Within HSE06, Sr₄Bi₃Mn₇AlO₂₄ in R3, #146 is found to have a maximum local magnetic moment of 2.49 μ_B and a magnetization of 0.08 T.

Within r²SCAN, Hf2Ti5Al13 in P4/mmm (remark: the magnetic order is undecided) is found to have a maximum local magnetic moment of 0.47 μ_B, a magnetization of 0.04 T, a modulus of the electron spin polarization P(EF) of 3 % and a magnetic energy difference ΔE = E_other − EFM (lowest-energy other order) of 1 meV per magnetic atom.

Within r²SCAN, ThCo₂Sn in Fm3̄m, #225 is found to have a maximum local magnetic moment of 1.36 μ_B, a magnetization of 0.33 T, a modulus of the electron spin polarization P(EF) of 0.00 % and a magnetic energy difference ΔE = E_other − EFM (lowest-energy other order) of 118 meV per magnetic atom.

Gd₈Hf₈O₂₇ in P4̄m2, #115 was studied in r²SCAN (remark: the magnetic order is undecided), where its maximum local magnetic moment equals 6.86 μ_B, its magnetization equals 0.00 T and its magnetic energy difference ΔE = E_other − EFM (lowest-energy other order) equals -3 meV per magnetic atom.

Within r²SCAN, ScZrTe₂ in P3̄m1, #164 (remark: the magnetic order is undecided) is found to have a maximum local magnetic moment of 0.20 μ_B, a magnetization of 0.00 T, a modulus of the electron spin polarization P(EF) of 0.00 % and a magnetic energy difference ΔE = E_other − EFM (lowest-energy other order) of -1 meV per magnetic atom.

Within r²SCAN+U+rVV10, CuMgTeSe3O10 in P1 is found to have a maximum local magnetic moment of 0.68 μ_B, a magnetization of 0.00 T and a magnetic energy difference ΔE = E_other − EFM (lowest-energy other order) of -2 meV per magnetic atom.

GdHf₆NbO₁₆ in P1, #1 was studied in r²SCAN (remark: the magnetic order is undecided), where its maximum local magnetic moment equals 6.83 μ_B, its magnetization equals 0.30 T and its magnetic energy difference ΔE = E_other − EFM (lowest-energy other order) equals 0.0 meV per magnetic atom.

Fe₅Co₉NiSi₅ in P2₁, #4 was studied in r²SCAN (remark: the magnetic order is undecided), where its maximum local magnetic moment equals 3.10 μ_B, its magnetization equals 1.52 T, its modulus of the electron spin polarization P(EF) equals 23 % and its magnetic energy difference ΔE = E_other − EFM (lowest-energy other order) equals 4 meV per magnetic atom.

Ba₂O in Ibam, #72 was studied in r²SCAN (remark: the magnetic order is undecided), where its maximum local magnetic moment equals 0.01 μ_B, its magnetization equals 0.02 T and its modulus of the electron spin polarization P(EF) equals 19 %.

La₃Ir₃O₁₁ in Pn3̄, #201 was studied in r²SCAN (remark: the magnetic order is undecided), where its maximum local magnetic moment equals 0.44 μ_B, its magnetization equals 0.03 T, its modulus of the electron spin polarization P(EF) equals 41 % and its magnetic energy difference ΔE = E_other − EFM (lowest-energy other order) equals -12 meV per magnetic atom.

Within OFR2, Fe₅As₄ in I4/m, #87 is found to have a maximum local magnetic moment of 2.73 μ_B, a magnetization of 0.00 T, a modulus of the electron spin polarization P(EF) of 0.00 % and a magnetic energy difference ΔE = E_other − EFM (lowest-energy other order) of -6 meV per magnetic atom.

Within r²SCAN, CrTaO₄ in P4̄2₁m, #113 is found to have a maximum local magnetic moment of 2.40 μ_B, a magnetization of 0.00 T and a magnetic energy difference ΔE = E_other − EFM (lowest-energy other order) of -12 meV per magnetic atom.

Within r²SCAN, LaCu₂Si in P6₃/mmc, #194 is found to have a maximum local magnetic moment of 0.13 μ_B, a magnetization of 0.09 T and a modulus of the electron spin polarization P(EF) of 31 %.

Co₅Al₃Ge₂ in R3̄m, #166 was studied in r²SCAN, where its maximum local magnetic moment equals 0.77 μ_B, its magnetization equals 0.31 T, its modulus of the electron spin polarization P(EF) equals 40 % and its magnetic energy difference ΔE = E_other − EFM (lowest-energy other order) equals 29 meV per magnetic atom.

Within r²SCAN+U, V₃O₇ in P2₁/c, #14 is found to have a maximum local magnetic moment of 0.75 μ_B and a magnetization of 0.08 T.

Within r²SCAN, Sc₁₇Mo₃TcO₃₅F in P1, #1 (remark: the magnetic order is undecided) is found to have a maximum local magnetic moment of 2.10 μ_B, a magnetization of 0.05 T and a magnetic energy difference ΔE = E_other − EFM (lowest-energy other order) of -12 meV per magnetic atom.